PBEsol+SOC predicts that the (001) surface plane of Mn2Pd3 (No. 139) (thickness t = 15.5 Å) (remark: not the ground state; doubtful: it includes the strain energy of another functional's geometry) has a specific surface energy of 1.63 J m⁻².
r2SCAN predicts that Cs substituting for Ba in BaCuSi (P213) (1 in 8) has an a-axis lattice constant of 6.638 Å, a ⟨d_NN⟩ (dopant site, 20-fold coordination) of 3.737 Å and a change in cell volume per atom of 0.917 %.